{"compound": "amorphous In-Ga-Zn-O (In:Ga:Zn = 4:1:1)", "system": "O atom (bonded to 1 In and 2 Zn; 3.09 Å from the defect) at interstitial H (charge +1; as a hydroxyl; nearest metals In at 2.5 Å, In at 2.5 Å, In at 2.8 Å, In at 3.0 Å and In at 3.3 Å)", "method": "HSE06 on r2SCAN geometries", "remark": "such values missed their lab check; a learned potential made the glass", "quadrupole coupling C_Q of ¹⁷O [MHz]": 5.63}
{"compound": "amorphous In-Zn oxide (In:Zn = 1:1)", "system": "O atom (bonded to 3 In; 3.49 Å from the defect) at an O vacancy holding one H (charge +1; as H on metal; the missing O was bonded to 3 In and 1 Zn; nearest metals Zn at 1.8 Å, In at 2.2 Å, In at 2.3 Å, In at 2.8 Å and In at 2.9 Å)", "method": "r2SCAN", "remark": "such values missed their lab check; a learned potential made the glass", "quadrupole coupling C_Q of ¹⁷O [MHz]": 5.69, "field-gradient asymmetry η": 0.47}
{"compound": "amorphous In-Ga-Zn oxide (In:Ga:Zn = 2:1:3)", "system": "O atom (bonded to 1 In and 3 Zn; 2.63 Å from the defect) at an O vacancy holding one H (charge +1; as H on metal; the missing O was bonded to 3 In and 1 Zn; nearest metals In at 2.0 Å, In at 2.1 Å, Zn at 2.5 Å, In at 2.6 Å and Zn at 3.2 Å)", "method": "r2SCAN", "remark": "such values missed their lab check; a learned potential made the glass", "quadrupole coupling C_Q of ¹⁷O [MHz]": 2.89, "field-gradient asymmetry η": 0.50}
{"compound": "non-crystalline In-Ga oxide of metal composition In:Ga = 3:1", "system": "O atom (bonded to 4 In at 2.14 to 2.35 Å), pristine, quenched model 5", "method": "LAK on r2SCAN geometries", "remark": "such values missed their lab check; a learned potential made the glass", "quadrupole coupling C_Q of ¹⁷O [MHz]": 1.98}
{"compound": "amorphous Ga-Zn oxide (Ga:Zn = 1:2)", "system": "O atom (bonded to 1 Ga and 3 Zn; 2.86 Å from the defect) at an O vacancy holding two H (charge +2; as one H on metal and a hydroxyl; the missing O was bonded to 1 Ga and 3 Zn; nearest metals Ga at 1.7 Å, Zn at 2.1 Å, Zn at 2.3 Å, Zn at 2.9 Å and Ga at 3.4 Å)", "method": "HSE06 on r2SCAN geometries", "remark": "such values missed their lab check; a learned potential made the glass", "quadrupole coupling C_Q of ¹⁷O [MHz]": 3.47}
{"compound": "amorphous In-Ga oxide (In:Ga = 1:5)", "system": "O atom (bonded to 3 Ga; 3.46 Å from the defect) at interstitial H (charge +1; as a hydroxyl; nearest metals Ga at 2.5 Å, Ga at 2.6 Å, In at 2.8 Å, Ga at 2.8 Å and In at 2.9 Å)", "method": "LAK on r2SCAN geometries", "remark": "such values missed their lab check; a learned potential made the glass", "quadrupole coupling C_Q of ¹⁷O [MHz]": 3.90}
{"compound": "amorphous In-Ga oxide (In:Ga = 1:1)", "system": "O atom (bonded to 2 In and 1 Ga; to 3 In and 1 Ga without the defect; 3.85 Å from the defect) at interstitial H (charge -1; as H on metal; nearest metals Ga at 1.6 Å, In at 2.0 Å, Ga at 2.7 Å, In at 2.7 Å and Ga at 3.3 Å)", "method": "LAK on r2SCAN geometries", "remark": "such values missed their lab check; a learned potential made the glass; usually not the lowest form at this charge", "quadrupole coupling C_Q of ¹⁷O [MHz]": 4.34}
{"compound": "amorphous In-Ga-Zn-O (In:Ga:Zn = 1:4:1)", "system": "O atom (bonded to 3 Ga at 1.82 to 2.03 Å), pristine, quenched model 3", "method": "r2SCAN with semicore states", "remark": "such values missed their lab check; a learned potential made the glass", "quadrupole coupling C_Q of ¹⁷O [MHz]": 3.70}
{"compound": "non-crystalline Ga-Zn oxide of metal composition Ga:Zn = 2:1", "system": "O atom (bonded to 2 Ga and 1 Zn; 3.94 Å from the defect) at interstitial H (charge -1; as a hydroxyl; nearest metals Zn at 2.3 Å, Ga at 2.4 Å, Ga at 2.5 Å, Zn at 2.6 Å and Ga at 3.3 Å)", "method": "HSE06 on r2SCAN geometries", "remark": "such values missed their lab check; a learned potential made the glass; it may ionize in a larger cell; metals trap two of the electrons", "quadrupole coupling C_Q of ¹⁷O [MHz]": 6.63}
{"compound": "non-crystalline Ga-Zn oxide of metal composition Ga:Zn = 1:5", "system": "O atom (neighbours Zn at 1.96 Å (which has 4 O), Zn at 1.97 Å (3 O), Zn at 2.05 Å (4 O), Zn at 2.09 Å (4 O); 2.95 Å from the defect) at an O vacancy (charge 0; the missing O was bonded to 2 Ga and 1 Zn; nearest metals Ga at 1.6 Å, Ga at 1.8 Å, Zn at 2.5 Å, Zn at 3.0 Å and Zn at 3.4 Å)", "method": "HSE06 on r2SCAN geometries", "remark": "such values missed their lab check; a learned potential made the glass; the sign means little, as η is near 1", "quadrupole coupling C_Q of ¹⁷O [MHz]": -2.64, "field-gradient asymmetry η": 0.91}
{"compound": "amorphous In-Ga-Zn-O (In:Ga:Zn = 10:1:1)", "system": "O atom (bonded to 4 In; 2.92 Å from the defect) at an O vacancy with one H 3.3 Å away (charge -1; as H on metal; the missing O was bonded to 2 Ga and 1 Zn; the metals nearest to the vacant site are Ga at 1.6 Å, In at 2.0 Å, Ga at 2.2 Å, Zn at 3.3 Å and In at 3.7 Å)", "method": "LAK on r2SCAN geometries", "remark": "such values missed their lab check; a learned potential made the glass; it may ionize in a larger cell; metals trap two of the electrons, and in HSE06 such forms are almost never as stable as charge +1; includes a lasting rearrangement of the glass; the sign means little, as η is near 1", "quadrupole coupling C_Q of ¹⁷O [MHz]": -1.91}
{"compound": "amorphous In-Ga-Zn oxide (In:Ga:Zn = 3:1:2)", "system": "O atom (of a hydroxyl; neighbours Zn at 1.88 Å (which has 4 O), Zn at 1.97 Å (5 O); H at 0.972 Å; 0.97 Å from the defect) at interstitial H (charge +1; as a hydroxyl; nearest metals Zn at 2.3 Å, Zn at 2.5 Å, Zn at 2.8 Å, Ga at 3.1 Å and Zn at 3.1 Å)", "method": "r2SCAN", "remark": "such values missed their lab check; a learned potential made the glass; the sign means little, as η is near 1", "quadrupole coupling C_Q of ¹⁷O [MHz]": 6.59, "field-gradient asymmetry η": 0.90}
{"compound": "non-crystalline In-Ga oxide of metal composition In:Ga = 1:2", "system": "O atom (bonded to 1 In and 2 Ga; 2.91 Å from the defect) (the lower in coupling of 2 such) at an O vacancy (charge 0; the missing O was bonded to 1 In and 2 Ga; nearest metals Ga at 1.5 Å, In at 1.5 Å, Ga at 2.5 Å, Ga at 3.3 Å and In at 3.4 Å)", "method": "LAK on r2SCAN geometries", "remark": "such values missed their lab check; a learned potential made the glass", "quadrupole coupling C_Q of ¹⁷O [MHz]": -4.13}
{"compound": "amorphous In-Ga oxide (In:Ga = 2:1)", "system": "O atom (bonded to 2 In and 1 Ga; 2.80 Å from the defect) at interstitial H (charge -1; as H on metal; nearest metals In at 1.8 Å, In at 2.0 Å, Ga at 2.7 Å, In at 3.5 Å and In at 3.6 Å)", "method": "LAK on r2SCAN geometries", "remark": "such values missed their lab check; a learned potential made the glass; usually not the lowest form at this charge; includes a lasting rearrangement of the glass", "quadrupole coupling C_Q of ¹⁷O [MHz]": 3.68}
{"compound": "amorphous In-Ga-Zn-O (In:Ga:Zn = 1:2:1)", "system": "O atom (bonded to 2 Ga and 1 Zn; 3.25 Å from the defect) at an O vacancy holding one H (charge -1; as H on metal; the missing O was bonded to 1 In, 1 Ga and 1 Zn; nearest metals In at 1.6 Å, Zn at 1.9 Å, Ga at 2.1 Å, Ga at 3.1 Å and Ga at 3.3 Å)", "method": "r2SCAN", "remark": "such values missed their lab check; a learned potential made the glass; it may ionize in a larger cell; metals trap two of the electrons, and in HSE06 such forms are almost never as stable as charge +1; includes a lasting rearrangement of the glass", "quadrupole coupling C_Q of ¹⁷O [MHz]": 5.31, "field-gradient asymmetry η": 0.04}
{"compound": "non-crystalline In-Zn oxide of metal composition In:Zn = 1:3", "system": "O atom (bonded to 3 In at 2.06 to 2.12 Å), pristine, quenched model 7", "method": "r2SCAN with semicore states", "remark": "such values missed their lab check; a learned potential made the glass", "quadrupole coupling C_Q of ¹⁷O [MHz]": 4.56}